Calculated properties

WCl₅ on m-HfO₂(1̄11) bearing 2.3 singly coordinated OH, 2.3 bridging OH and 2.3 molecular H₂O per nm², intact molecule, surface coverage 0.76 nm^-2
functional: r²SCAN+rVV10
remark: a bond of the surface opens
length of the shortest adsorbate-to-surface Cl-Hf bond: 2.73 Å
length of the shortest adsorbate-to-surface W-O bond: 1.76 Å
length of the shortest O-H···Cl H-bond, measured from the surface H atom to the acceptor: 2.08 Å
largest adsorption-induced change in W-Cl bond length: 0.277 Å

gaseous AlMe2(OMe), name: methoxodimethylaluminium
functional: ωB97M-V without VV10//ωB97X-D3(BJ)
dipole moment: 0.97 D

reaction 13/6 [Al(N(CH3)2)3]2(g) + TiBr4(g) → Al3Ti(s) + 4/3 AlBr3(g) + 13 CH3NCH2(g) + 13/2 H2(g)
functional: rev-vdW-DF2
remark: this method missed its lab check, putting depositions too far uphill
reaction energy from total electronic energies: 22.23 eV
free energy change of the reaction at 200 °C, 1 bar of each gas: 6.58 eV
free energy change of the reaction at 300 °C, 1 bar of each gas: 3.84 eV
free energy change of the reaction at 400 °C, 1 bar of each gas: 1.09 eV

Cr interstitial impurity inside a free-standing trigonal-prismatic (2H) MoS₂ monolayer
functional: dielectric-dependent range-separated hybrid r²SCAN
equilibrium charge state at midgap: 0.00 e
upper limit of the stable charge-state range: 1 e
lower limit of the stable charge-state range: -1 e

wurtzite gallium mononitride, iron-for-gallium substitution paired with a silicon-for-gallium substitution, charge +1, C1 symmetry, local vibrational mode: the highest of 7, mainly a stretch of N-Si
functional: RPBE at r²SCAN's lattice
remark: may lie within the host's longitudinal optical band
wave number within the harmonic approximation: 779 1/cm

SiO₂(101) (α-cristobalite, single SiOH: 4.9 nm⁻²), Hf atom (in Br3Hf; bonded to 3 Br, and to 2 O of the surface) of the adsorbed product of the step O-H* + HfBr4 → O-HfBr3* + HBr, adsorbate coverage of 0.61 per nm²
functional: r²SCAN+rVV10
remark: the product may have lower forms
smallest bonded Hf–Br distance: 2.48 Å
maximum bond distance r_max(Hf–Br): 2.54 Å
d_min(Hf_ads–O_surf): 1.92 Å
longest adsorbate–surface Hf–O bond: 2.34 Å
vertical position with respect to the top non-H surface atom prior to adsorption: 1.2 Å

gas-phase dissociative ionization e⁻ + Si(OEt)2 → Si(OEt) + OEt⁺ (rearranged) + 2 e⁻
functional: B2GP-PLYP-D3(BJ)//ωB97X-D3(BJ)
remark: not checked against measurements
0 K thermochemical threshold energy: 11.03 eV

interstitial O at the asymmetric 86° grain boundary (8 -9 1 5)/(4 -3 -1 -15) in hcp Ru, site ranked 11 of 143 from the most stable by a learned potential, 0.97 solute atoms per nm²
functional: RPBE
remark: not checked against measurements
segregation energy relative to the most stable bulk Ru site (negative = bound): -1.71 eV

rutile TiO2 in P42/mnm, interstitial H next to interstitial H, charge 0, spin 1, about C1 symmetry
functional: hybrid DFT (HSE06)
N↑ − N↓ summed over all H atoms: 0.00 electrons
N↑ − N↓ summed over all O atoms: 0.10 electrons
N↑ − N↓ summed over all Ti atoms: 1.90 electrons

gaseous GaMe(NMe3), name: methyl(trimethylamine)gallium
functional: ωB97X-D3(BJ)
Hirshfeld partial charge on gallium: 0.08 e
Hirshfeld charge of the methyl ligand: -0.26 e
Hirshfeld charge on the trimethylamine ligand: 0.17 e

HNMe2 adsorbed on bare Si(100), with buckled dimers (p(2×2)), intact molecule, surface coverage 0.85 nm^-2
functional: ωB97M-V//r²SCAN+rVV10
remark: the same calculation in r2SCAN+rVV10 missed its lab check
adsorption energy (negative if bound): -2.15 eV

vacuum-separated HfO₂ (1̄11) slab containing 6 cation layers and constructed from the monoclinic structure (space group P21/c), bare, doped with 1 La for Hf and 1 interstitial H per 44 Å² cell, dopants in the outermost cation layer
functional: PBEsol on r²SCAN+rVV10 geometries
remark: not checked against measurements
dopant solution energy (H₂O and hexagonal La₂O₃ consumed, monoclinic HfO₂ formed): -1.766 eV per La
Δ(E_vac,near − E_vac,far) on doping (faces near to and far from the dopants): -1.35 eV

ordinary oxygen site in the vicinity of the interface of amorphous HfO₂ on amorphous In₃GaZn₂O₈, 1.7 Å into the amorphous In3GaZn2O8 from interface 1, total charge +1, reaction: O-H → H on another O, sought towards the channel's middle
functional: hybrid DFT (HSE06)
remark: one path at one site in one model; not checked against measurements
forward reaction barrier: 0.78 eV

InGaZnO₄ (amorphous), O atom (bonded to 3 In and 1 Ga; 3.91 Å from the defect) at an O vacancy (charge +2; the missing O was bonded to 2 In and 1 Ga; nearest metals Ga at 2.1 Å, In at 2.5 Å, In at 2.5 Å, Ga at 2.6 Å and Ga at 3.3 Å)
functional: HSE06 on r²SCAN geometries
remark: such values missed their lab check; a learned potential made the glass
¹⁷O quadrupolar coupling constant C_Q: -1.63 MHz

intermediate of the gas-phase ligand exchange MoCp(CO)2(NO) + AlH3 → MoH(CO)2(NO) + AlH2Cp, singlet state, old and new bonds both present
functional: ωB97X-D3(BJ)
distance between the Al and C atoms that become bonded in the reaction: 2.02 Å
Al-C Mayer bond order (bond formed by the reaction): 1.04

4H-carborundum, nickel-for-silicon substitution, 4H polytype, charge state 0, S = 1, hexagonal Si site, approximately Cs symmetry
functional: r²SCAN on HSE06 geometries
N↑ − N↓ summed over all C atoms: 0.75 electrons
N↑ − N↓ summed over all Ni atoms: 1.09 electrons
N↑ − N↓ summed over all Si atoms: 0.15 electrons